{"compound": "hexagonal In2GaAlS6", "space_group": "P-6m2, no. 187", "system": "at 2 GPa", "method": "DFT-PBE", "change in volume [%]": -2.507}
{"compound": "rhombohedral CdSiN2", "space_group": "R3m, no. 160", "system": "at 4 GPa", "method": "DFT-PBE", "change in volume [%]": -2.780}
{"compound": "hexagonal Au3Sn", "space_group": "P-6m2, no. 187", "system": "at 5 GPa", "method": "DFT (LDA)", "change in volume [%]": -3.401}
{"compound": "Bi3Sb3Se4S2", "space_group": "P3m1", "system": "at 1.5 GPa", "method": "r2SCAN+D3(BJ)", "change in volume [%]": -3.824}
{"compound": "trigonal SiC", "space_group": "P3m1, no. 156", "system": "at 0.5 GPa", "method": "rev-vdW-DF2", "change in volume [%]": -0.564}
{"compound": "CsPbI2Br", "space_group": "P4/mmm", "system": "at 1 GPa", "method": "DFT-PBEsol", "change in volume [%]": -4.616}
{"compound": "ScCu2GaO4", "space_group": "P-3m1", "system": "at 3 GPa", "method": "DFT-PBEsol", "change in volume [%]": -1.975}
{"compound": "rhombohedral Bi", "space_group": "R-3m, no. 166", "system": "at 3 GPa", "method": "DFT-PBE", "change in volume [%]": -7.845}
{"compound": "trigonal GeSiO4", "space_group": "P321, no. 150", "system": "at 3 GPa", "method": "DFT-r2SCAN", "change in volume [%]": -6.530}
{"compound": "tetragonal Li5Cl4Br", "space_group": "I4/mmm, no. 139", "system": "at 4 GPa", "method": "DFT-PBEsol", "change in volume [%]": -9.270}
{"compound": "rhombohedral GaInNAs", "space_group": "R3m, no. 160", "system": "at 4 GPa", "method": "rVV10", "change in volume [%]": -6.393}
{"compound": "tetragonal YScAlN3", "space_group": "I4mm, no. 107", "system": "at 6 GPa", "method": "DFT-PBE", "change in volume [%]": -3.300}
{"compound": "tetragonal RuCoNiSi6", "space_group": "I4mm, no. 107", "system": "at 3 GPa", "method": "DFT-r2SCAN", "change in volume [%]": -1.543}
{"compound": "rhombohedral Ag2I3", "space_group": "R-3c, no. 167", "system": "at 2 GPa", "method": "DFT-PBE", "change in volume [%]": -5.759}
{"compound": "tetragonal W3MoSe12", "space_group": "P4, no. 75", "system": "at 4 GPa", "method": "PBE+D3(BJ)", "change in volume [%]": -12.55}
{"compound": "trigonal Ag3Bi2SbS6", "space_group": "P-3m1, no. 164", "system": "at 3 GPa", "method": "DFT-PBE", "change in volume [%]": -4.255}
{"compound": "rhombohedral GeSi3C6", "space_group": "R3m, no. 160", "system": "at 0.5 GPa", "method": "rev-vdW-DF2", "change in volume [%]": -0.480}
{"compound": "GaBNP", "space_group": "P3m1", "system": "at 2 GPa", "method": "rev-vdW-DF2", "change in volume [%]": -4.136}
{"compound": "CuIn2PS2", "space_group": "I-4m2", "system": "at 3 GPa", "method": "DFT-PBEsol", "change in volume [%]": -3.782}
{"compound": "tetragonal BaZrAu4Al4", "space_group": "P4mm, no. 99", "system": "at 2 GPa", "method": "DFT-PBE", "change in volume [%]": -2.237}
{"compound": "LiHNb2O6", "space_group": "R3", "system": "at 6 GPa", "method": "DFT-PBEsol", "change in volume [%]": -3.474}
{"compound": "tetragonal AuBiZr2O6", "space_group": "P4/mmm, no. 123", "system": "at 6 GPa", "method": "DFT-PBEsol", "change in volume [%]": -3.313}
{"compound": "SrAl2ZrO6", "space_group": "I-42m", "system": "at 10 GPa", "method": "DFT-PBEsol", "change in volume [%]": -4.525}
{"compound": "tetragonal SnWO5", "space_group": "I4mm, no. 107", "system": "at 9 GPa", "method": "DFT-PBE", "change in volume [%]": -8.136}
{"compound": "tetragonal BaTiV2O8", "space_group": "I-4m2, no. 119", "system": "at 6 GPa", "method": "DFT (LDA)", "change in volume [%]": -4.155}
{"compound": "GaAl3N4", "space_group": "P-4m2", "system": "at 10 GPa", "method": "DFT-PBEsol", "change in volume [%]": -4.487}
{"compound": "trigonal Au3Ag2Cu2Al2", "space_group": "P3m1, no. 156", "system": "at 4.5 GPa", "method": "DFT-PBEsol", "change in volume [%]": -2.882}
{"compound": "trigonal Co3Pd5Ni2", "space_group": "P3m1, no. 156", "system": "at 2.5 GPa", "method": "DFT-PBE", "change in volume [%]": -1.348}
{"compound": "tetragonal Ti2Ag", "space_group": "I4/mmm, no. 139", "system": "at 1.5 GPa", "method": "DFT-PBEsol", "change in volume [%]": -1.175}
{"compound": "tetragonal Ba2ZrTiO6", "space_group": "P4/mmm, no. 123", "system": "at 8 GPa", "method": "DFT-PBEsol", "change in volume [%]": -4.200}
{"compound": "tetragonal Ni3Ag3Sn2", "space_group": "P4mm, no. 99", "system": "at 6 GPa", "method": "DFT-PBEsol", "change in volume [%]": -4.011}
{"compound": "trigonal MoSiC2", "space_group": "P3m1, no. 156", "system": "at 4 GPa", "method": "DFT-PBEsol", "change in volume [%]": -1.686}